- GeIr2O6 (Pmma): r²SCAN crystallographic density Dx 9.95 g/cm³, energy above the lowest-energy combination of other phases 44 meV atom⁻¹, cohesive energy (E_coh) 5.10 eV per atom, D(EF) 0.33 per eV per atom